crystal, space group, case, theory, remark, result
monoclinic hafnium(IV) oxide, No. 14, "In–C complex (InHf–CO), charge 0, spin 1/2, on the O site with 3 Hf at a mean 2.08 Å, about C1 symmetry, nucleus: O with 3 Hf at 2.13 to 2.18 Å and 1 In at 2.42 Å, 2.87 Å from the atom with the most spin", PBEsol on HSE06 geometries, -, ¹⁷O A_iso -4.65 MHz; A_dip(¹⁷O) (A∥ = A_iso + 2A_dip) -3.03 MHz; Voronoi spin population of the atom 0.021 electrons
monoclinic ZrO2, P21/c, "Tc on Zr's site, charge -3, spin 1, about C1 symmetry, nucleus: O with 1 Tc at 2.07 Å and 3 Zr at 2.09 to 2.25 Å, 2.07 Å from the atom with the most spin", hybrid DFT (HSE06), this charge is never the stable one; the ground state is unsure, ¹⁷O A_iso -4.88 MHz; A_dip(¹⁷O) (A∥ = A_iso + 2A_dip) 2.49 MHz; electric quadrupole interaction constant eQV_zz/h of O-17 -1.76 MHz; nuclear quadrupole coupling asymmetry η 0.25; Voronoi spin population of the atom 0.060 electrons; local s-channel spin population (PAW-sphere projection) 0.001 electrons
cubic yttrium sesquioxide, -, "vacancy–Al complex (VO–AlY), charge -1, spin 1/2, on the Y site with 6 O at a mean 2.28 Å, about C1 symmetry, nucleus: O with 4 Y at 2.25 to 2.34 Å, 4.35 Å from the atom with the most spin", hybrid DFT (HSE06), -, ¹⁷O A_iso -7.03 MHz; A_dip(¹⁷O) (A∥ = A_iso + 2A_dip) -1.35 MHz; electric quadrupole interaction constant eQV_zz/h of O-17 -0.83 MHz; nuclear quadrupole coupling asymmetry η 0.56; Voronoi spin population of the atom 0.027 electrons; local s-channel spin population (PAW-sphere projection) 0.001 electrons
corundum (aluminum(III) oxide), -, "Mo atom occupying an Al lattice site (MoAl), charge +1, spin 1, about C1 symmetry, nucleus: O with 3 Al at 1.85 to 2.01 Å and 1 Mo at 1.99 Å, 1.99 Å from the atom with the most spin", hybrid DFT (HSE06), -, ¹⁷O A_iso -0.47 MHz; A_dip(¹⁷O) (A∥ = A_iso + 2A_dip) 3.28 MHz; electric quadrupole interaction constant eQV_zz/h of O-17 2.15 MHz; nuclear quadrupole coupling asymmetry η 0.77; Voronoi spin population of the atom 0.093 electrons; PAW-sphere p spin population of the atom 0.040 electrons
ordered Hf0.5Zr0.5O2, No. 7, "Y atom occupying a Hf lattice site (YHf), polar orthorhombic phase, Hf and Zr in alternate (001) planes, charge 0, spin 1/2, about C1 symmetry, nucleus: O with 1 Hf at 2.02 Å, 1 Zr at 2.14 Å and 1 Y at 2.43 Å, 2.36 Å from the atom with the most spin", DD-PBE0 on HSE06 geometries, "a lower, rearranged state exists; the defect's images may have set the spin's place", ¹⁷O A_iso -35.4 MHz; A_dip(¹⁷O) (A∥ = A_iso + 2A_dip) -53.4 MHz; electric quadrupole interaction constant eQV_zz/h of O-17 -5.40 MHz; Voronoi spin population of the atom 0.332 electrons
zinc monoxide, -, "Na–N complex (NaZn–NO), charge -1, spin 1/2, about C3v symmetry, nucleus: O with 4 Zn at 1.96 to 2.01 Å, 3.01 Å from the atom with the most spin, mean of 3 alike", PBEsol on HSE06 geometries, -, ¹⁷O A_iso -12.1 MHz; A_dip(¹⁷O) (A∥ = A_iso + 2A_dip) -5.80 MHz; electric quadrupole interaction constant eQV_zz/h of O-17 0.33 MHz; Voronoi spin population of the atom 0.034 electrons
β-gallium sesquioxide, No. 12, "Mg–Fe complex (MgGa–FeGa), charge +1, spin 3/2, on the Ga site with 6 O at a mean 2.00 Å and the Ga site with 6 O at a mean 2.00 Å, about C1 symmetry, nucleus: O with 1 Fe at 1.91 Å, 2 Ga at 1.91 to 2.07 Å and 1 Mg at 2.20 Å, 1.91 Å from the atom with the most spin", DD-PBE0 on HSE06 geometries, the ground state is unsure, ¹⁷O A_iso -3.49 MHz; A_dip(¹⁷O) (A∥ = A_iso + 2A_dip) 4.31 MHz; electric quadrupole interaction constant eQV_zz/h of O-17 -6.32 MHz; Voronoi spin population of the atom -0.023 electrons
magnesium monoxide, -, "vacancy–Sc complex (VMg–ScMg), charge +2, spin 3/2, about C2v symmetry, nucleus: O with 5 Mg at 2.13 to 2.23 Å, with the most spin, mean of 2 alike", DD-PBE0 on HSE06 geometries, -, ¹⁷O A_iso -17.0 MHz; A_dip(¹⁷O) (A∥ = A_iso + 2A_dip) -39.7 MHz; electric quadrupole interaction constant eQV_zz/h of O-17 -15.1 MHz; Voronoi spin population of the atom 0.806 electrons
alpha-quartz silicon(IV) oxide, -, "O–S complex (O_i–S_O), charge +1, spin 1/2, about C1 symmetry, nucleus: O with 1 S at 1.57 Å and 1 Si at 1.69 Å, 1.57 Å from the atom with the most spin", PBEsol on HSE06 geometries, -, ¹⁷O A_iso -10.6 MHz; A_dip(¹⁷O) (A∥ = A_iso + 2A_dip) -38.0 MHz; electric quadrupole interaction constant eQV_zz/h of O-17 -7.87 MHz; Voronoi spin population of the atom 0.215 electrons
rutile titanium(IV) oxide, No. 136, "Mo atom occupying a Ti lattice site (MoTi), charge 0, spin 1, about C2h symmetry, nucleus: O with 2 Ti at 1.96 to 2.00 Å and 1 Mo at 1.97 Å, 1.97 Å from the atom with the most spin, mean of 2 alike", hybrid DFT (HSE06), -, ¹⁷O A_iso 2.42 MHz; A_dip(¹⁷O) (A∥ = A_iso + 2A_dip) -3.46 MHz; electric quadrupole interaction constant eQV_zz/h of O-17 -1.33 MHz; nuclear quadrupole coupling asymmetry η 0.59; Voronoi spin population of the atom 0.033 electrons; local s-channel spin population (PAW-sphere projection) -0.001 electrons
Si2N2O, Cmc21, "B on Si's site next to O on N's site, charge +1, spin 1/2, about C1 symmetry, nucleus: O with 2 Si at 1.65 Å, part of the defect, 2.98 Å from the atom with the most spin", hybrid DFT (HSE06), -, ¹⁷O A_iso 0.76 MHz; A_dip(¹⁷O) (A∥ = A_iso + 2A_dip) -0.34 MHz; electric quadrupole interaction constant eQV_zz/h of O-17 -4.72 MHz; nuclear quadrupole coupling asymmetry η 0.75; Voronoi spin population of the atom 0.000 electrons
zircon-type ZrSiO4, -, "vacancy–F complex (VO–FO), charge -2, spin 1/2, about Cs symmetry, nucleus: O with 1 Si at 1.62 Å and 2 Zr at 2.13 to 2.26 Å, 3.88 Å from the atom with the most spin, mean of 2 alike", r²SCAN on HSE06 geometries, in a test radical the isotropic part was over 25% off the all-electron value, ¹⁷O A_iso -11.0 MHz; A_dip(¹⁷O) (A∥ = A_iso + 2A_dip) -1.54 MHz
zircon-type hafnium(IV) silicate, -, "Fe atom occupying a Hf lattice site (FeHf), charge -1, spin 5/2, about D2d symmetry, nucleus: O with 1 Si at 1.62 Å, 1 Fe at 2.07 Å and 1 Hf at 2.23 Å, 2.07 Å from the atom with the most spin, mean of 4 alike", r²SCAN on HSE06 geometries, in a test radical the isotropic part was over 25% off the all-electron value, ¹⁷O A_iso -16.0 MHz; A_dip(¹⁷O) (A∥ = A_iso + 2A_dip) -2.33 MHz
antiferrodistortive strontium titanium trioxide, -, "vacancy–Mg complex (VO–MgTi), charge +1, spin 1/2, on the O site with 4 Sr and 2 Ti at a mean 2.49 Å, about C1 symmetry, nucleus: O with 2 Ti at 1.90 to 2.05 Å and 2 Sr at 2.62 to 2.68 Å, 2.85 Å from the atom with the most spin", DD-PBE0 on HSE06 geometries, this charge is never the stable one; some of the distortion may be the host's own, ¹⁷O A_iso -4.37 MHz; A_dip(¹⁷O) (A∥ = A_iso + 2A_dip) -5.89 MHz; electric quadrupole interaction constant eQV_zz/h of O-17 -1.30 MHz; Voronoi spin population of the atom 0.035 electrons
rutile SnO2, P42/mnm, "Sc on Sn's site, charge +1, spin 1, about C2v symmetry, nucleus: O with 2 Sn at 2.06 Å and 1 Sc at 2.08 Å, 2.9 Å from the atom with the most spin, mean of 2 alike", DD-PBE0 on HSE06 geometries, -, ¹⁷O A_iso -3.84 MHz; A_dip(¹⁷O) (A∥ = A_iso + 2A_dip) -2.77 MHz; electric quadrupole interaction constant eQV_zz/h of O-17 4.88 MHz; Voronoi spin population of the atom 0.044 electrons
rutile GeO2, P42/mnm, "Mo on Ge's site, charge +1, spin 1/2, about D2h symmetry, nucleus: O with 3 Ge at 1.85 to 1.92 Å, 4.5 Å from the atom with the most spin, mean of 4 alike", hybrid DFT (HSE06), -, ¹⁷O A_iso -0.59 MHz; A_dip(¹⁷O) (A∥ = A_iso + 2A_dip) -0.40 MHz; electric quadrupole interaction constant eQV_zz/h of O-17 7.92 MHz; nuclear quadrupole coupling asymmetry η 0.11; Voronoi spin population of the atom 0.002 electrons; PAW-sphere p spin population of the atom 0.001 electrons